DFT results

r2SCAN gives Ir on In's site in bixbyite In2O3 (Ia-3) (charge 0, on the In site with 6 O at 2.18 Å) (remark: such values missed their lab check, which had only other elements) an initial-state chemical shift of the In 3d binding energy with respect to the defect-free host, averaged over 6 atoms located 3.3 Å from the center of the defect of -0.05 eV and an initial-state chemical shift of the In 3d binding energy with respect to the defect-free host, averaged over 3 atoms located 3.8 Å from the center of the defect of 0.05 eV.

r2SCAN gives a Sn–vacancy defect pair (Sn_{In}–V_{In}) in indium gallium zinc oxide (InGaZnO₄) (P2/m, #10) (Ga and Zn in ordered rows, defect charge -2, first In site: In–O 2.15–2.21 Å (×6), second In site: In–O 2.17–2.23 Å (×6)) (remark: such values missed their lab check, which had only other elements) an initial-state In 3d ΔBE referenced to the defect-free host (1 atom, distance to defect center 2.8 Å, algebraic minimum over 2 nonequivalent sites at that distance) of -0.72 eV, an initial-state chemical shift of the indium 3d binding energy, referenced to the perfect lattice, for the atom with the higher value of 2 distinct kinds lying 2.8 Å from the centre of the defect of -0.63 eV, an initial-state chemical shift of the indium 3d binding energy for one atom 4.2 Å from the centre of the defect, referenced to the perfect lattice of -0.85 eV, an initial-state chemical shift of the indium 3d binding energy for one atom 4.3 Å from the centre of the defect, referenced to the perfect lattice of -0.96 eV and an initial-state chemical shift of the indium 3d binding energy for one atom 4.9 Å from the centre of the defect, referenced to the perfect lattice of -0.95 eV.

r2SCAN gives a vacancy of As in CuAu-I ordered InGaAs2 (P-4m2) (In and Ga in alternate (001) planes (the real alloy is mostly random), charge +1) (remark: such values missed their lab check, which had only other elements; one k-point can split like atoms by about 0.3 eV) an initial-state chemical shift of the In 3d binding energy with respect to the defect-free host, averaged over 2 atoms located 2.1 Å from the center of the defect of 0.52 eV and an initial-state chemical shift of the Ga 2p binding energy with respect to the defect-free host, averaged over 2 atoms located 3.0 Å from the center of the defect of 0.70 eV.